DFT results

* Ni4Au [C2/m, No. 12], with the lattice vectors of Pt4Au: PET-OMat-S (machine-learned potential) lowest Γ-point phonon frequency excluding acoustic modes (imaginary reported as negative) -40.36 cm-1
* Y2HfO5 [C2/c, No. 15]: DFT-r2SCAN lowest Γ-point phonon frequency excluding acoustic modes (imaginary reported as negative) 96.92 cm-1, one-third of the trace of the high-frequency dielectric tensor 3.926, mean long-wavelength refractive index 1.982
* Li2Cu [P4/mmm, No. 123]: DFT-PBEsol lowest Γ-point phonon frequency excluding acoustic modes (imaginary reported as negative) 62.35 cm-1
* NaYIn2Cl6 [R3, No. 146]: DFT-PBEsol lowest Γ-point phonon frequency excluding acoustic modes (imaginary reported as negative) 41.46 cm-1, one-third of the trace of the high-frequency dielectric tensor 3.620, mean long-wavelength refractive index 1.903, birefringence (ne − no) -0.028
* Hf3V3C5N [P4/mmm, No. 123]: MACE-MPA-0 (machine-learned potential) lowest Γ-point phonon frequency excluding acoustic modes (imaginary reported as negative) 73.34 cm-1
* Pb2Sn2SeTe3 [R3m], -0.5% biaxial strain in the (0001) plane: MACE-MPA-0 (machine-learned potential) lowest Γ-point phonon frequency excluding acoustic modes (imaginary reported as negative) 33.26 cm-1
* Ga4NPAs2 [Amm2, No. 38]: DFT-r2SCAN lowest Γ-point phonon frequency excluding acoustic modes (imaginary reported as negative) 71.04 cm-1
* Bi2In2S5O [P1, No. 1], (010) biaxial strain, ε = -2.25%: DFT-r2SCAN lowest Γ-point phonon frequency excluding acoustic modes (imaginary reported as negative) 40.46 cm-1, one-third of the trace of the high-frequency dielectric tensor 8.963, mean long-wavelength refractive index 2.994
* W [Pm-3n], -1.5% biaxial strain in the (001) plane: DFT-PBEsol lowest Γ-point phonon frequency excluding acoustic modes (imaginary reported as negative) 101.6 cm-1
* Zr2CuAs4 [P-4m2]: DFT-r2SCAN lowest Γ-point phonon frequency excluding acoustic modes (imaginary reported as negative) 81.06 cm-1
* ScAs3S6 [R3m, No. 160]: PET-OMAD-S+D3(BJ) (machine-learned potential) lowest Γ-point phonon frequency excluding acoustic modes (imaginary reported as negative) 30.01 cm-1
* Sr2MgZn [R3m]: DFT-PBEsol lowest Γ-point phonon frequency excluding acoustic modes (imaginary reported as negative) 69.93 cm-1, phonon-limited basal-plane resistivity at room temperature 47.68 μΩ cm, phonon resistivity ρph parallel to c at room temperature 69.65 μΩ cm, electron-phonon interaction constant lambda 0.623, electronic mean free path at room temperature 3.578 nm
* Ba4PtP [P2/m, No. 10], +1% equibiaxial strain in (010), other strain components zero: MACE-MPA-0 (machine-learned potential) lowest Γ-point phonon frequency excluding acoustic modes (imaginary reported as negative) 43.83 cm-1
* Ni3Sn [I4/mmm, No. 139], (110) biaxial strain, ε = -3%: DFT-HSE06 lowest Γ-point phonon frequency excluding acoustic modes (imaginary reported as negative) 169.7 cm-1
* VGaF6 [R-3, No. 148]: DFT (LDA) (remark: doubtful: it relaxed to a cell whose proportions differ from the given one's by over 8%) lowest Γ-point phonon frequency excluding acoustic modes (imaginary reported as negative) 167.7 cm-1
* MgAgAl4 [C2/m, No. 12]: DFT-r2SCAN lowest Γ-point phonon frequency excluding acoustic modes (imaginary reported as negative) 84.35 cm-1
* K3F2Br [Immm, No. 71], +4.5% strain along [100], no Poisson relaxation: SevenNet-0 (machine-learned potential) lowest Γ-point phonon frequency excluding acoustic modes (imaginary reported as negative) 44.14 cm-1
* SrAg2GaGe [Imm2]: DFT-r2SCAN lowest Γ-point phonon frequency excluding acoustic modes (imaginary reported as negative) 46.97 cm-1
* Ga2AlPBi2 [Imm2, No. 44]: DFT-r2SCAN (remark: metallic, and in good metals electrons carry most of the heat; the lattice part leaves out scattering by electrons, so may be too high) lowest Γ-point phonon frequency excluding acoustic modes (imaginary reported as negative) 36.76 cm-1, Tr(κL)/3 at room temperature 9.941 W/(m·K), direction-averaged lattice contribution to the thermal conductivity at room temperature with every element isotopically pure 9.985 W/(m·K)
* HfZrSi [Ima2, No. 46]: PET-OMat-S (machine-learned potential) lowest Γ-point phonon frequency excluding acoustic modes (imaginary reported as negative) 103.7 cm-1
* TiCr2SiC4 [P3m1]: DFT-PBEsol lowest Γ-point phonon frequency excluding acoustic modes (imaginary reported as negative) 124.3 cm-1
* MgBi2O6 [P42/mnm, No. 136], (001) biaxial strain, ε = +0.5%: DFT-r2SCAN lowest Γ-point phonon frequency excluding acoustic modes (imaginary reported as negative) 68.17 cm-1
* Mg3Ge2ZnO6 [Pm]: r²SCAN+rVV10 lowest Γ-point phonon frequency excluding acoustic modes (imaginary reported as negative) -230.9 cm-1
* spinel CdIn2O4, (111) biaxial strain, ε = -2.4%: MACE-MPA-0 (machine-learned potential) lowest Γ-point phonon frequency excluding acoustic modes (imaginary reported as negative) 69.87 cm-1
* CrAlF6 [R-3, No. 148]: HSE12s lowest Γ-point phonon frequency excluding acoustic modes (imaginary reported as negative) 91.94 cm-1
* MoVTe4 [P-6m2, No. 187]: r²SCAN+rVV10 lowest Γ-point phonon frequency excluding acoustic modes (imaginary reported as negative) 22.62 cm-1
* Y4Te3SeS3 [C2, No. 5]: DFT-PBEsol lowest Γ-point phonon frequency excluding acoustic modes (imaginary reported as negative) -32.59 cm-1, one-third of the trace of the high-frequency dielectric tensor 9.193, mean long-wavelength refractive index 3.032
* RbMgInBr6 [P312, No. 149], with the lattice vectors of RbCdInBr6: r²SCAN+D3(BJ)-ATM lowest Γ-point phonon frequency excluding acoustic modes (imaginary reported as negative) 40.41 cm-1, one-third of the trace of the high-frequency dielectric tensor 2.926, mean long-wavelength refractive index 1.711, birefringence (ne − no) -0.119
* Ti6VMoC4 [R3m]: SevenNet-l3i5 (machine-learned potential) lowest Γ-point phonon frequency excluding acoustic modes (imaginary reported as negative) 160.0 cm-1
* Ti3Mo3Ge2Si [P-62m, No. 189], +2% strain along [0001], no Poisson relaxation: PET-MAD-S 1.6 (machine-learned potential) lowest Γ-point phonon frequency excluding acoustic modes (imaginary reported as negative) 110.4 cm-1
* In3Al2GaSb6 [P31m, No. 157], (0001) biaxial strain, ε = +1.5%: DFT-PBEsol lowest Γ-point phonon frequency excluding acoustic modes (imaginary reported as negative) 33.91 cm-1
* Sc2Se [P4/nmm, No. 129], with the lattice vectors of Sc2S: DFT-r2SCAN lowest Γ-point phonon frequency excluding acoustic modes (imaginary reported as negative) 97.21 cm-1